Simulation summary

Within MACE-MPA-0+D3(BJ) (machine-learned potential), SnSiO4 (space group Pmmm) is found to have a formation enthalpy of -2.19 eV/atom.
Within r2SCAN, AlYN2 (space group P3m1, no. 156) is found to have a formation enthalpy of -1.46 eV/atom.
CoFeSi4 (space group I422, no. 97) was studied in PET-OMat-S (machine-learned potential), where its formation enthalpy equals -0.29 eV/atom.
Ga3ZnBa (space group I4mm, no. 107) was studied in LDA, where its formation enthalpy equals -0.44 eV/atom.
PbRhTa (space group F-43m, no. 216) was studied in LDA, where its formation enthalpy equals -0.14 eV/atom.
Within PET-OMat-S (machine-learned potential), Sn3Ni2Cu4Sb3 (space group R32, no. 155) is found to have a formation enthalpy of -0.10 eV/atom.
Within r2SCAN+rVV10, PbNiO3 (space group R-3, no. 148) is found to have a formation enthalpy of -1.09 eV/atom.
Within LDA, MgCo2Al3 (space group P4/mmm) is found to have a formation enthalpy of -0.42 eV/atom.
ordered Hf2In0.5Ga0.5 (space group C2/m, no. 12) was studied in RPA@r2SCAN (remark: doubtful: it includes the strain energy of another functional's geometry), where its formation enthalpy equals -0.24 eV/atom.
Within PET-OMAD-S (machine-learned potential), YLi2SbTeSe3 (space group Pm, no. 6) is found to have a formation enthalpy of -1.09 eV/atom.
Within TM, ordered In0.5Al0.5P0.5As0.5 (space group Cc, no. 9) is found to have a formation enthalpy of -0.32 eV/atom.
Zr5Hg (space group P4/mmm) was studied in r2SCAN+SOC, where its formation enthalpy equals -0.11 eV/atom.
Within MS-B86bl, GaTa4C2P (space group P-6m2, no. 187) is found to have a formation enthalpy of -0.63 eV/atom.
Within r2SCAN+D3(BJ), C2CuN2S2 (space group P21/c) is found to have a formation enthalpy of 0.21 eV/atom.
Within LDA, MgScNO (space group P4/mmm) (remark: doubtful: it includes the strain energy of another functional's geometry) is found to have a formation enthalpy of -2.60 eV/atom.
ThLi2Rb2O4 (space group C2/m, no. 12) was studied in r2SCAN+D3(BJ)-ATM, where its formation enthalpy equals -2.52 eV/atom.
ordered CdS0.5Se0.25Te0.25 (space group I-4, no. 82) was studied in PET-MAD-S 1.6 (machine-learned potential), where its formation enthalpy equals -0.73 eV/atom.
Cd3Zn2S3Se2 (space group R3m) was studied in HSE06 (remark: doubtful: it includes the strain energy of another functional's geometry), where its formation enthalpy equals -0.82 eV/atom.
ordered CaLaAl0.5Ga1.5Si2 (space group Cm, no. 8) was studied in PET-OMAD-S (machine-learned potential), where its formation enthalpy equals -0.57 eV/atom.
beta-Ni4Mo was studied in PET-OMat-S (machine-learned potential), where its formation enthalpy equals -0.10 eV/atom.
Within PBEsol, ordered SnSe0.5S0.5 (space group I41/amd, no. 141) is found to have a formation enthalpy of -0.45 eV/atom.
Within MACE-MPA-0 (machine-learned potential), PtMo2Ti (space group P42/mmc, no. 131) is found to have a formation enthalpy of -0.34 eV/atom.
Within vdW-DF2, Li2Rb2OBr2 (space group I4/mmm, no. 139) is found to have a formation enthalpy of -1.80 eV/atom.
Within LAK, AlZnMgCa (space group F-43m, no. 216) is found to have a formation enthalpy of -0.13 eV/atom.